Computed values

r2SCAN run on V2RuSi (Pma2) finished: bulk elastic modulus = 246 GPa